Computed values

Crystal & Method & Remark & E$_{b}$ per atom at 1 ML vs. free atoms (positive = bound) [eV] \\
\hline
pseudomorphic Pt/Pd(111) & DFT-PBEsol & the same calculation in r2SCAN+rVV10 missed its lab check on wetting; the program warned about an electronic state & 6.45 \\